LaRhGe, (11-20) film, thickness ≈ 8 Å, indices referred to the ordered cell, Si substituted for the outermost Ge by r²SCAN -> density of states within about 0.2 eV of the Fermi energy 0.566 states/eV per atom
Sr2Au2Al(100) surface (space group Fdd2, no. 43), 10.8 Å thick layer by MS1 -> density of states within about 0.2 eV of the Fermi energy 0.491 states/eV per atom
Mg2InBi (space group Pmmn, no. 59) by HSE06 (remark: doubtful) -> density of states within about 0.2 eV of the Fermi energy 0.366 states/eV per atom
SrCaGa2 (space group Amm2), (010) surface, 4.1 Å film by LDA (remark: doubtful) -> density of states within about 0.2 eV of the Fermi energy 0.459 states/eV per atom
FeCo6Ni2, (001) film, about 10 Å thick (on the ordered crystal's own axes), with Pd for the outermost Co by r²SCAN -> density of states within about 0.2 eV of the Fermi energy 0.891 states/eV per atom, spin polarisation in the vicinity of the Fermi level -64.53 %, highest spin moment of any atom 3.019 μB
IrRhCo2 (space group I-4m2), (100) surface, 7.2 Å film by MGGAC -> density of states within about 0.2 eV of the Fermi energy 0.931 states/eV per atom, spin polarisation in the vicinity of the Fermi level -29.68 %, highest spin moment of any atom 2.148 μB
AuCu(110) surface (space group I4_1/amd, no. 141), 12.0 Å thick layer by r²SCAN -> density of states within about 0.2 eV of the Fermi energy 0.269 states/eV per atom
Mg2Zr2Zn, (001) film, thickness ≈ 10 Å, indices referred to the ordered cell, Hg substituted for the outermost Mg by r²SCAN -> density of states within about 0.2 eV of the Fermi energy 0.646 states/eV per atom
CaMg6Zn6(10-11) surface (space group P6/mmm, no. 191), 4.2 Å thick layer by optB88-vdW -> density of states within about 0.2 eV of the Fermi energy 0.425 states/eV per atom
La6AlTe2(10-10) surface (space group P-62m, no. 189), 22.4 Å thick layer by HSE06 -> density of states within about 0.2 eV of the Fermi energy 1.001 states/eV per atom
YAgAl4Ge2 (space group R-3m), (11-20) surface, 10.5 Å film by HSE06 -> density of states within about 0.2 eV of the Fermi energy 0.314 states/eV per atom
Hf2In5 (space group P4/mbm), (100) surface, 5.1 Å film by WC -> density of states within about 0.2 eV of the Fermi energy 0.806 states/eV per atom